When the reaction Al(NH3)* + 3 F* → Al vacancy + AlF3(NH3)(g) at a top Al atom (originally bonded to 2 O and 2 F) on a-Al₂O₃ with an areal fluorine density of 7.2×10¹⁴ cm⁻² (1.11 nm² cell) is calculated with ωB97M-V//r²SCAN+rVV10 (remark: not checked against measurements; a state may be metastable; one patch of a glass that a learned potential made; the surface is metastable, as it has a lower form), the etch product desorption energy is 2.57 eV.